ordered InP₀.₅As₀.₅ (space group No. 12) / PET-OMat-S (machine-learned potential) / highest zone-centre vibration of the computed cell 208.8 cm⁻¹
InGa₅B₂N₈ (space group No. 160) / HISS+SOC / computed band gap 3.0 eV
Mg2Zn2STe3 (space group Cm) / B3LYP / computed smallest direct gap 2.379 eV
Sr2AuAs (space group Fm-3m), on the lattice of Ca2AuAs / optB88-vdW (remark: without LO-TO splitting) / top optical phonon 163 cm⁻¹